At the DFT-r2SCAN level, monoclinic NaNbS6 (space group Cc, monoclinic) (temperature: 300 K) shows a median speed (heat carriers along the best direction) of 2.0 km/s and a median lifetime (heat carriers along the best direction) of 3.6 ps.
At the r²SCAN+U level, MnGaIrO6 (space group C2/c) (at 600 K) shows a median speed (heat carriers along the best direction) of 2.6 km/s and a median lifetime (heat carriers along the best direction) of 7.3 ps.
According to r²SCAN+rVV10, monoclinic MnZrSe4 (space group C2/m, monoclinic) (temperature: 600 K) has a median speed (heat carriers along the best direction) of 2.0 km/s and a median lifetime (heat carriers along the best direction) of 6.1 ps.
At the r²SCAN+U level, MnTi2GeO6 (space group R3) (at 300 K) shows a median speed (heat carriers along the worst direction) of 1.3 km/s and a median lifetime (heat carriers along the worst direction) of 1.0 ps.
According to DFT-r2SCAN, berthierite (FeSb2S4) (temperature: 300 K) has a median speed (heat carriers along the best direction) of 1.5 km/s and a median lifetime (heat carriers along the best direction) of 5.4 ps.
At the r²SCAN+rVV10 level, tetragonal KMnAs (space group P4/nmm, tetragonal) (temperature: 300 K) shows a median speed (heat carriers along the worst direction) of 0.99 km/s and a median lifetime (heat carriers along the worst direction) of 13 ps.
At the DFT-r2SCAN level, tetragonal Ba2HfO2S2 (space group I4/mmm, tetragonal) (temperature: 300 K) shows a median speed (heat carriers along the worst direction) of 1.7 km/s and a median lifetime (heat carriers along the worst direction) of 9.1 ps.
According to DFT-r2SCAN, monoclinic BaAu2(SO4)4 (space group C2/m, monoclinic) (temperature: 600 K) has a median speed (heat carriers along the worst direction) of 0.88 km/s and a median lifetime (heat carriers along the worst direction) of 2.9 ps.
At the r²SCAN+rVV10 level, Sr3Al2P4 (space group Pnnm) (at 600 K) shows a median speed (heat carriers along the worst direction) of 2.4 km/s and a median lifetime (heat carriers along the worst direction) of 7.1 ps.
According to DFT-r2SCAN, monoclinic KLiSi2O5 (space group P21, monoclinic) (temperature: 300 K) has a median speed (heat carriers along the worst direction) of 1.6 km/s and a median lifetime (heat carriers along the worst direction) of 2.6 ps.
According to r²SCAN+rVV10, monoclinic PdGeS3 (space group C2/m, monoclinic) (temperature: 600 K) has a median speed (heat carriers along the worst direction) of 1.1 km/s and a median lifetime (heat carriers along the worst direction) of 12 ps.
According to r²SCAN+rVV10, rhombohedral Zn2In2S5 (space group R3m, rhombohedral) (temperature: 300 K) has a median speed (heat carriers along the best direction) of 1.6 km/s and a median lifetime (heat carriers along the best direction) of 9.2 ps.
At the r²SCAN+U level, rhombohedral KNiAsO4 (space group R-3, rhombohedral) (temperature: 600 K) shows a median speed (heat carriers along the worst direction) of 2.0 km/s and a median lifetime (heat carriers along the worst direction) of 11 ps.
According to DFT-r2SCAN, CdAl4As4S (space group R3m) (at 300 K) has a median speed (heat carriers along the best direction) of 1.9 km/s and a median lifetime (heat carriers along the best direction) of 32 ps.
At the r²SCAN+rVV10 level, K2NiVS4 (space group Fddd) (at 300 K) shows a median speed (heat carriers along the best direction) of 1.8 km/s and a median lifetime (heat carriers along the best direction) of 1.9 ps.
At the r²SCAN+rVV10 level, monoclinic Mn2TiTe6 (space group C2/m, monoclinic) (temperature: 300 K) shows a median speed (heat carriers along the worst direction) of 0.94 km/s and a median lifetime (heat carriers along the worst direction) of 34 ps.
According to DFT-r2SCAN, monoclinic CuAuSe2S2 (space group P21/m, monoclinic) (temperature: 300 K) has a median speed (heat carriers along the best direction) of 1.6 km/s and a median lifetime (heat carriers along the best direction) of 35 ps.
According to r²SCAN+rVV10, triclinic Ga2CrS4 (space group P-1, triclinic) (temperature: 600 K) has a median speed (heat carriers along the best direction) of 2.1 km/s and a median lifetime (heat carriers along the best direction) of 5.9 ps.
At the r²SCAN+rVV10 level, 6R-lead iodide (space group R-3m, rhombohedral) (temperature: 300 K) shows a median speed (heat carriers along the worst direction) of 0.75 km/s and a median lifetime (heat carriers along the worst direction) of 20 ps.
According to r²SCAN+rVV10, rhombohedral Sn3Se4 (space group R-3m, rhombohedral) (temperature: 300 K) has a median speed (heat carriers along the best direction) of 1.3 km/s and a median lifetime (heat carriers along the best direction) of 7.9 ps.
At the r²SCAN+rVV10 level, monoclinic GeTeSe (space group P21/m, monoclinic) (temperature: 300 K) shows a median speed (heat carriers along the best direction) of 1.4 km/s and a median lifetime (heat carriers along the best direction) of 6.7 ps.
According to DFT-r2SCAN, tetragonal Sn3O4 (tritin tetroxide) (space group P42/mbc, tetragonal) (temperature: 300 K) has a median speed (heat carriers along the best direction) of 2.0 km/s and a median lifetime (heat carriers along the best direction) of 31 ps.
According to DFT-r2SCAN, SrP8N14 (space group Cmcm) (at 600 K) has a median speed (heat carriers along the best direction) of 3.6 km/s and a median lifetime (heat carriers along the best direction) of 2.7 ps.
At the DFT-r2SCAN level, PbSb2O6-type strontium metaantimonate (space group P-31m, trigonal) (temperature: 300 K) shows a median speed (heat carriers along the worst direction) of 1.7 km/s and a median lifetime (heat carriers along the worst direction) of 15 ps.
At the r²SCAN+U level, triclinic Cr2WF8 (space group P-1, triclinic) (temperature: 300 K) shows a median speed (heat carriers along the best direction) of 2.1 km/s and a median lifetime (heat carriers along the best direction) of 2.1 ps.
At the r²SCAN+rVV10 level, rhombohedral BiScTe3 (space group R3m, rhombohedral) (temperature: 300 K) shows a median speed (heat carriers along the worst direction) of 1.1 km/s and a median lifetime (heat carriers along the worst direction) of 87 ps.
At the r²SCAN+rVV10 level, h-gallium telluride (temperature: 300 K) shows a median speed (heat carriers along the worst direction) of 0.80 km/s and a median lifetime (heat carriers along the worst direction) of 94 ps.
According to r²SCAN+U, monoclinic AgCr3O8 (space group C2/m, monoclinic) (temperature: 300 K) has a median speed (heat carriers along the worst direction) of 1.3 km/s and a median lifetime (heat carriers along the worst direction) of 4.2 ps.
At the r²SCAN+rVV10 level, fibrous red phosphorus (space group P-1, triclinic) (temperature: 600 K) shows a median speed (heat carriers along the worst direction) of 1.1 km/s and a median lifetime (heat carriers along the worst direction) of 11 ps.
According to r²SCAN+U, orthorhombic BaCr2O4 (space group Pmmn, orthorhombic) (temperature: 300 K) has a median speed (heat carriers along the worst direction) of 2.9 km/s and a median lifetime (heat carriers along the worst direction) of 20 ps.
At the r²SCAN+rVV10 level, MgAl2Se2S2 (space group R-3m) (at 300 K) shows a median speed (heat carriers along the best direction) of 2.3 km/s and a median lifetime (heat carriers along the best direction) of 19 ps.
According to DFT-r2SCAN, orthorhombic Lu(SeO3)Cl (space group Pnma, orthorhombic) (temperature: 300 K) has a median speed (heat carriers along the best direction) of 2.1 km/s and a median lifetime (heat carriers along the best direction) of 7.1 ps.